DFT-PBEsol gives TiGeO4 (I-4m2) (-1% biaxial strain in the (001) plane) a calculated band gap of 2.56 eV.

DFT-PBEsol gives O3 Sb1 Y1 (No. 160) a volume of 17.5 Å³ per atom.